Computed values

Within transition-state theory with Eckart tunneling on PW6B95-D3(BJ)//ωB97X-D3(BJ), the metathesis reaction TiBr4(g) + SiH3N(CH3)2(g) → Ti(N(CH3)2)Br3(g) + SiH3Br(g) (remark: not checked against measurements) is found to have a log10 of the rate constant in cm³ molecule⁻¹ s⁻¹ (100 °C, high-pressure limit) of -21.2, a log10 of the rate constant in cm³ molecule⁻¹ s⁻¹ (200 °C, high-pressure limit) of -20.0, a log10 of the rate constant in cm³ molecule⁻¹ s⁻¹ (300 °C, high-pressure limit) of -19.2 and a log10 of the rate constant in cm³ molecule⁻¹ s⁻¹ (400 °C, high-pressure limit) of -18.6. Within scalar-relativistic r2SCAN, an isolated pair of neutral Li and Hg atoms (lowest electronic state found) is found to have a highest occupied orbital energy (0.9 Å apart) of -3.66 eV, a highest occupied orbital energy (1 Å apart) of -3.38 eV, a highest occupied orbital energy (1.1 Å apart) of -3.18 eV, a highest occupied orbital energy (1.2 Å apart) of -3.03 eV, a highest occupied orbital energy (1.3 Å apart) of -2.92 eV and a highest occupied orbital energy (1.4 Å apart) of -2.82 eV. A substitutional Al impurity at the C site in silicon carbodiimide nitride (Aea2) was studied in DD-RSH-CAM, where its distance from the Al atom to its nearest neighbour, N (charge +3) equals 1.88 Å, its displacement of the Al atom from the lattice site (charge +3) equals 2.88 Å, its distance from the Al atom to its nearest neighbour, N (charge +1) equals 1.75 Å, its displacement of the Al atom from the lattice site (charge +1) equals 1.02 Å, its distance from the Al atom to its nearest neighbour, N (charge 0) equals 1.66 Å and its displacement of the Al atom from the lattice site (charge 0) equals 1.00 Å. YCu2Ge2 (I4/mmm) (cell and coordinates from the r²SCAN meta-GGA) was studied in r2SCAN + Boltzmann transport with a constant mean free path (remark: not checked against measurements), where its transverse orbital magnetoresistance Δρ/ρ (averaged over three axes, with field times mean free path at 100 T nm) equals 0.92 %, its transverse orbital magnetoresistance Δρ/ρ (averaged over three axes, with field times mean free path at 1000 T nm) equals 25 %, its longitudinal orbital magnetoresistance Δρ/ρ (averaged over three axes, with field times mean free path at 100 T nm) equals 0.66 % and its longitudinal orbital magnetoresistance Δρ/ρ (averaged over three axes, with field times mean free path at 1000 T nm) equals 17 %. the aqueous cleavage of the Si-O bond of Si(OSiH3)2(OH)-OSiH3 (a cluster model of SiO2) by NH3 (3 further explicit waters, etchant at 1 mol/L, associative path) was studied in ωB97M-V/C-PCM//B3LYP-D4 (remark: this method missed its lab check), where its Gibbs energy of the reactant complex relative to the separated reactants (25 °C) equals 16.5 kJ/mol, its Gibbs energy of the first transition state relative to the separated reactants (Si-N forms, 25 °C) equals 58.5 kJ/mol, its Gibbs energy of the first intermediate relative to the separated reactants (adduct, 25 °C) equals 50.8 kJ/mol, its Gibbs energy of the second transition state relative to the separated reactants (Si-O forms, 25 °C) equals 87.6 kJ/mol, its Gibbs energy of the second intermediate relative to the separated reactants (adduct, 25 °C) equals 83.6 kJ/mol and its Gibbs energy of the third transition state relative to the separated reactants (2 H transfers, 25 °C) equals 114.2 kJ/mol. Within r2SCAN+rVV10, the reaction Si-O + HCl → Si-Cl + H-O of one molecule with one Si-O bond in porous carbon-doped oxide (SiCOH) with a methyl-to-silicon ratio of 2:3 (Si27C18O45H54 supercell) (precursor complex at one typical site, r(Si–O) = 1.62 Å, first shell of attacked Si: 3 O + 1 C, of leaving O: 2 Si, θ(Si–O–Si) = 141°) (remark: the glass is a bond-switching model) is found to have a distance from the attacked Si to the leaving O of 1.64 Å, a distance from the attacked Si to the molecule's Cl of 4.11 Å, a distance from the molecule's Cl to the transferred H of 1.30 Å and a distance from the leaving O to the transferred H of 1.91 Å. Within DD-RSH-CAM, a substitutional Ba impurity at the Ge site in ordered Ge0.25Si0.75 (P-4m2) (ordered phase of the alloy) (remark: a further charge may be stable; this method missed its lab check) is found to have a highest stable charge of 0.00 e. SiH(NMe2)3 adsorbed on hydroxylated monoclinic HfO2(-111), with 2.3 terminal OH and 2.3 bridging OH per nm² (coverage 0.76 per nm², intact) was studied in rev-vdW-DF2//r2SCAN+rVV10 (remark: not checked against measurements), where its adsorption energy (negative if bound) equals -1.04 eV. the CsCl-type NiAl(110) / about 5 Å of melt-quenched TaN / CsCl-type NiAl(110) junction (minimum-energy sample out of 3 small ones, bottom layer first, close-packed directions ∥) was studied in r2SCAN (remark: a learned potential made the glass; the film has reacted with the leads), where its mean Bader charge of the interlayer's Ta atoms equals 1.71 e and its mean Bader charge of the interlayer's N atoms equals -1.71 e. Within ωB97M-V//ωB97X-D3(BJ), gaseous Rh(MeCp)(cod) (name: (1,5-cyclooctadiene)(methylcyclopentadienyl)rhodium) (remark: the ion is at best metastable) is found to have a Rh 4d share of the extra electron's orbital in the relaxed anion of 51 %, a C 2p share of the extra electron's orbital in the relaxed anion of 41 % and a root-mean-square radius of the extra electron's orbital in the relaxed anion of 2.1 Å. the oxidation of the Si–C bond in low-k OSG (modeled as a Si(OSiH3)3-CH3 cluster) by H2SO5 in water (3 further explicit waters, etchant at 1 mol/L, its parts already together, an alternative to the lowest path found, one-step oxidation) was studied in r2SCAN-D4/SMD//B3LYP-D4 (remark: this method missed its lab check), where its Gibbs energy barrier at 25 °C (largest rise from the reactants or any minimum reached first) equals 130.3 kJ/mol. gaseous Ta(O)Me (name: methyloxotantalum) was studied in B2GP-PLYP-D3(BJ)//ωB97X-D3(BJ) (remark: not checked against measurements; lacks the spin-orbit correction), where its anion vertical detachment energy equals 1.21 eV.